First-principles data

Task: estimate the r2SCAN+rVV10 result for a single Ru adatom on Ru(0001) with Ir in a quarter of its top layer (remark: functionals disagree on its spin; the added element's arrangement is assumed).
Answer: distance to the nearest Ru atom (at the easiest hop's saddle) 2.38 Å, height above the clean surface's outermost atom (at the easiest hop's saddle) 1.94 Å, Bader charge (at the easiest hop's saddle) 0.16 e and magnitude of its Hirshfeld spin moment (at the easiest hop's saddle) 2.28 μB